Task: estimate the r2SCAN+rVV10 result for the band of the rock of CH3 bonded to Si (mixed with the motion of the slab's own bonds; 4 modes per cell) at the reacting site before the step O-H* + SiMe3(NMe2) → O-SiMe3* + HNMe2 on α-cristobalite SiO2(101) with 2.4 OSiMe3 and 2.4 OH per nm² (1.6 nm² cell) (remark: not checked against measurements; one of several forms of this termination; less sure, as it couples to atoms that were held).
Answer: IR band intensity per simulation cell (electric field along the surface normal) 64 km/mol